CaRh2B2 in I4/mmm; r2SCAN; formation energy from the elements: -0.6 eV per atom
tetragonal V<sub>7</sub>Cr in I4/mmm; PBEsol; formation energy from the elements: 0.0 eV per atom
rhombohedral CuVO<sub>3</sub> in R3c; r2SCAN; ρ: 5.45 g/cc; formation energy with respect to competing phases: 62 meV atom⁻¹; cohesive energy (E<sub>coh</sub>): 5.27 eV per atom
orthorhombic bismuth cobaltite in Pnma; r2SCAN+rVV10; particle elongation (Gibbs–Wulff construction): 1; particle flatness (Wulff model): 1.22; fractional area of the dominant set of symmetry-equivalent faces on the Wulff polyhedron: 40 %; average surface energy γ<sub>avg</sub> of the Wulff particle: 1.32 J/m^2; formation energy at a particle size of 5 nm: -1.170 eV per atom; Wulff crystal sphericity: 0.927
ScBr in R-3m; r2SCAN+rVV10 (remark: the magnetic order is undecided); magnetic moment per atom: 0.4 μB per atom
orthorhombic Sc<sub>2</sub>SnSb in Cmcm, F interstitial defect; r2SCAN; binding energy (BE) of one additional F atom: 3.19 eV; relaxation volume of one F interstitial: 11.6 Å^3; net spin moment change of the simulation cell after inserting one fluorine atom: 0.00 μ_B
Bi4Ge3O12 in I-43d; r2SCAN for the defects, against the other code's G0W0 band edges; p-type doping limit above the G0W0 VBM: 1.65 eV; n-type doping limit below the G0W0 CBM: 1.36 eV
BaCdS2 in Pnma; HSE06; calculated smallest direct gap: 2.66 eV; calculated E<sub>g</sub> (with SOC): 2.66 eV
wolframite-type indium tantalate (010) surface, slab: large; the study of adsorption in HSE06 (starting from r2SCAN's structures); energy of adsorption of H<sub>2</sub>O from the Heyd–Scuseria–Ernzerhof (HSE06) functional: -0.90 eV; energy of adsorption of NH<sub>3</sub> from the Heyd–Scuseria–Ernzerhof (HSE06) functional: -1.07 eV; HSE06 adsorption energy difference (H<sub>2</sub>O minus NH<sub>3</sub>): 0.17 eV
rhombohedral ZnInAsSe in R3m, Mn-on-In substitution; r2SCAN+rVV10, against HSE06's band edges; acceptor CTL w.r.t. VBM: 0.33 eV; depth of the deepest CTL from the closest band edge: 0.33 eV; defect emission peak energy: 0.51 eV; classical barrier for nonradiative carrier capture: 0.38 eV
Ag16Cu8OsO4(PO4)7 in P1; r2SCAN; cell volume per atom: 13 Å³ per atom
BaAc5Se8 in I-4; r2SCAN+rVV10; cell volume per atom: 30 Å³ per atom
TiGeSi in C2/c, interstitial S; r2SCAN (remark: with the framework broken); binding energy (BE) of one additional S atom: -2.86 eV
monoclinic AgCdInS<sub>3</sub> in Cc; the study of doping limits (r2SCAN, against HSE06's band edges); VBM-referenced Fermi energy at the hole-doping limit: 0.64 eV; n-type doping limit below the conduction band minimum: 0.08 eV
triclinic Be<sub>7</sub>FeAl<sub>8</sub>Si<sub>8</sub>N<sub>24</sub> in P1; r2SCAN; calculated energy band gap: 1.0 eV
InTaSe2 in P-6m2; r2SCAN; elastic shear modulus: 24 GPa; Young's modulus (Y): 61 GPa